Calculated properties

Calculations on AgZn2InS4 (silver zinc indium sulfide) (space group I-4, no. 82) (temperature: 600, bands: hse06, carriers: electrons, doping: 19) with AMSET without the carriers' screening of phonons (r2SCAN's bands fitted to HSE06's, with spin-orbit coupling) yield a Seebeck coefficient with 10¹⁹ electrons per cm³ at 600 K by AMSET of -185 μV/K, a peak power factor with electrons at 600 K by AMSET of 3.9 μW/(cm K²), a peak power factor with electrons at 600 K by AMSET along the best axis of 4.0 μW/(cm K²), a ratio of the best axis's peak power factor with electrons at 600 K by AMSET to the worst axis's at that doping of 1.1 and a peak figure of merit with electrons at 600 K for an assumed lattice of 0.20. Calculations on ordered Ga0.5Al0.5Sb (space group R3m, no. 160) with AMSET without the carriers' screening of phonons (r2SCAN's bands fitted to HSE06's, with spin-orbit coupling) yield a Seebeck coefficient with 10¹⁹ electrons per cm³ at 600 K by AMSET of -289 μV/K, a rate at which polar phonons scatter electrons in the pure crystal at 600 K of 11.2 per ps and a share of polar phonons in the pure crystal's scattering of electrons at 600 K of 71 %. Calculations on ZnCu2SiTe3S (space group Cm, no. 8) with AMSET without the carriers' screening of phonons (r2SCAN's bands fitted to HSE06's, with spin-orbit coupling) yield a Seebeck coefficient with 10¹⁹ electrons per cm³ at 600 K by AMSET of -253 μV/K and a rate at which polar phonons scatter electrons in the pure crystal at 600 K of 38.4 per ps. Calculations on NaLaSe4 (sodium lanthanum selenide) (space group P4/nbm, no. 125) (temperature: 600, carriers: electrons, doping: 19) with AMSET, without screening, in r2SCAN with spin-orbit coupling yield a Seebeck coefficient with 10¹⁹ electrons per cm³ at 600 K by AMSET of -543 μV/K. Calculations on Bi2TeS2 (space group R-3m) (temperature: 600, bands: hse06, carriers: electrons, doping: 19) with AMSET without the carriers' screening of phonons (r2SCAN's bands fitted to HSE06's, with spin-orbit coupling) yield a Seebeck coefficient with 10¹⁹ electrons per cm³ at 600 K by AMSET of -197 μV/K, a peak power factor with electrons at 600 K by AMSET of 4.4 μW/(cm K²), a peak power factor with electrons at 600 K by AMSET along the best axis of 6.5 μW/(cm K²), a ratio of the best axis's peak power factor with electrons at 600 K by AMSET to the worst axis's at that doping of 27.7 and a peak figure of merit with electrons at 600 K for an assumed lattice of 0.23. Calculations on Li2MgHfS4 (lithium magnesium hafnium sulfide) (space group C2/m, no. 12) (temperature: 600, bands: hse06, carriers: electrons, doping: 19) with AMSET without the carriers' screening of phonons (r2SCAN's bands fitted to HSE06's, with spin-orbit coupling) yield a Seebeck coefficient with 10¹⁹ electrons per cm³ at 600 K by AMSET of -360 μV/K, a peak power factor with electrons at 600 K by AMSET of 4.4 μW/(cm K²), a peak power factor with electrons at 600 K by AMSET along the best axis of 12.4 μW/(cm K²), a ratio of the best axis's peak power factor with electrons at 600 K by AMSET to the worst axis's at that doping of 214.8 and a peak figure of merit with electrons at 600 K for an assumed lattice of 0.22. With AMSET, without screening, in r2SCAN with spin-orbit coupling, we obtain for chalcopyrite GaCuTe2 (temperature: 600, carriers: electrons, doping: 19) a Seebeck coefficient with 10¹⁹ electrons per cm³ at 600 K by AMSET of -259 μV/K. With AMSET without the carriers' screening of phonons (r2SCAN's bands fitted to HSE06's, with spin-orbit coupling), we obtain for SnZn2GeP4 (space group I-4, no. 82) a Seebeck coefficient with 10¹⁹ electrons per cm³ at 600 K by AMSET of -400 μV/K and a rate at which polar phonons scatter electrons in the pure crystal at 600 K of 28.2 per ps.